cubic ScHfRuPt (F4̄3m) by MACE-MPA-0 (machine-learned potential) → atomic volume 17.3 Å³ per atom
tetragonal La₂Zr₂O₅Te₂ (I4/mmm) by MACE-MPA-0+D3(BJ) (machine-learned potential) (remark: doubtful: it relaxed to a cell whose proportions differ from the given one's by over 8%) → bulk modulus B 100 GPa
tetragonal K₂SrSnS₄ (I4̄2m) by SevenNet-0+D3(BJ) (machine-learned potential) → frequency of the lowest Γ-point optical mode (negative values denote imaginary frequencies) 62.00 cm-1
LuCuSi (P63/mmc) by r²SCAN → formation energy from the elements -0.70 eV atom⁻¹
BeZn3S4 (P-43m) by TASK → conduction-band effective mass 0.58 m₀
orthorhombic FrPdH (Cmcm) by optB88-vdW → formation energy from the elements -0.25 eV atom⁻¹
monoclinic Mg₂Sb₂S₄BrCl (Cm) by PBEsol → orientationally averaged effective hole mass (harmonic average) 1.766 m₀, Hill-averaged shear modulus G_H 24.71 GPa, Young's modulus E in the Hill approximation 61.06 GPa, Γ-point frequency of the computational cell's topmost phonon branch 347.7 cm-1, mixing energy relative to MgSbS₂Br and MgSbS₂Cl in the C2/m structure -1.273 meV atom⁻¹, VRH Poisson's ratio 0.235
monoclinic Ti₂Fe₃S₄ (Cm) by optB86b-vdW+SOC → density of states within about 0.4 eV of the Fermi energy 0.765 states/eV per atom, largest single-site spin moment (m_max) 2.536 μ_B, largest magnitude of the atomic orbital moment μ_L 0.070 μ_B
NiFeSe2 (P-4m2) by r2SCAN+rVV10 (remark: not the ground state) → density of states within about 0.2 eV of the Fermi energy 0.786 states/eV per atom, Fermi-surface average of v_F 2.922 10⁵ m/s, spin polarisation near the Fermi level 22.25 %, largest single-site spin moment (m_max) 3.189 μ_B
Al4NAs3 (Amm2), +1.5% biaxial strain in the (001) plane, other dimensions held by PBEsol (remark: doubtful: the average over energy may be far from the value at the Fermi level itself, and can even change the other way) → density of states within about 0.2 eV of the Fermi energy 0.136 states/eV per atom
NaTl3Br4 (Cmmm), +2% uniaxial strain along [010] by r²SCAN (remark: without LO-TO splitting) → maximum zone-center phonon frequency (no LO-TO splitting) 116 cm-1
monoclinic TaTiGe₂Si₂ (C2) by HSE06 → density of states within about 0.2 eV of the Fermi energy 0.224 states/eV per atom
orthorhombic Cu₃TaS₂Te₂ (Cmm2) by HSE06 → theoretical E_g^dir 2.474 eV
rhombohedral Hg₅Sn₃Se₈ (R3̄m) by PET-OMat-S (machine-learned potential) (remark: without LO-TO splitting) → maximum zone-center phonon frequency (no LO-TO splitting) 134 cm-1
orthorhombic CoNiB₂ (Amm2) by r²SCAN → unit cell dimension a 2.972 Å, unit-cell edge length b 2.894 Å, c 7.208 Å, volumetric mass density 7.458 g cm⁻³, ⟨d_NN⟩ 1.930 Å, shortest Co–X distance (X in the first shell) 2.073 Å
AgRu2 (P63/mmc) by r²SCAN → atomic volume 14.9 Å³ per atom
rhombohedral Pb₅SSe₃Te (R3m) by r²SCAN → theoretical E_g^dir 0.729 eV
monoclinic CsK₂Rb₂F₅ (C2/m) by r²SCAN → formation energy from the elements -2.88 eV atom⁻¹
tetragonal Cu₂NiPt (P4/mmm), in the unit cell of Cu₂NiCo by LDA (remark: doubtful: the average over energy may be far from the value at the Fermi level itself, and can even change the other way) → density of states within about 0.2 eV of the Fermi energy 0.986 states/eV per atom
tetragonal BeHg₄Se₅ (I4̄) by r2SCAN+D3(BJ) (remark: doubtful: it includes the strain energy of another functional's geometry) → formation energy from the elements -0.35 eV atom⁻¹
YPd2AgGa2 (P-3m1) by optB88-vdW → density of states within about 0.2 eV of the Fermi energy 0.436 states/eV per atom
hexagonal CsMgBr₃ (P6₃/mmc) by HSE06 (remark: without LO-TO splitting) → maximum zone-center phonon frequency (no LO-TO splitting) 321 cm-1
anatase-type ZrO₂, 4 GPa by DD-RSH-CAM → theoretical band-gap energy 6.97 eV; vs experiment: ZrO2 (phase not stated) at ambient pressure: band gap = 5.8 eV
AlAsO4 (P3121), +0.75% biaxial strain in the (0001) plane by HSE06 → frequency of the lowest Γ-point optical mode (negative values denote imaginary frequencies) 45.46 cm-1
tetragonal In₄AlPSb₄ (I4̄m2) by TASK → orientationally averaged effective hole mass (harmonic average) 0.120 m₀
Zr2Te3SeCl4 (Cm) by r2SCAN+D3(BJ) → orientationally averaged effective hole mass (harmonic average) 0.744 m₀, Γ-point frequency of the computational cell's topmost phonon branch 281.1 cm-1, mixing energy relative to ZrSe₂Cl₂ and ZrTe₂Cl₂ in the C2/m structure -10.62 meV atom⁻¹
triclinic V₄AlZn₅ (P1) by PBEsol (remark: doubtful: the cells may differ in a second way, such as a distortion that only some of them made, so their differences needn't come from the stated change) → Γ-point frequency of the computational cell's topmost phonon branch 340.5 cm-1
tetragonal Rb₂HfIBr₅ (I4mm) by r²SCAN (remark: without LO-TO splitting) → maximum zone-center phonon frequency (no LO-TO splitting) 200 cm-1
rhombohedral CsVCl₆ (R3̄) by DD-PBE0 → theoretical E_g^dir 2.631 eV
trigonal AuNiSb₂ (P3̄m1) by vdW-DF3-opt2 → atomic volume 20.5 Å³ per atom
BaMgAg2V2O8 (P-3), +1.5% uniaxial strain along [1-100] by PET-OMAD-S (machine-learned potential) (remark: without LO-TO splitting) → maximum zone-center phonon frequency (no LO-TO splitting) 857 cm-1
tetragonal CdFe₂SiP (I4mm) by SevenNet-l3i5 (machine-learned potential) → frequency of the lowest Γ-point optical mode (negative values denote imaginary frequencies) 63.87 cm-1